Compound  Case  Functional  Average distance between the defect C atom and 4 neighboring N atoms [Å]  Total magnetic moment (spin contribution) [μB]
beta-trisilicon tetranitride  silicon-site carbon, defect charge 0, Cs point symmetry  r²SCAN  1.539  0